First-principles data

Zn4SbB3O10 (space group Cm) by PBE => mean distance from the Zn site to its first shell of neighbours 2.335 Å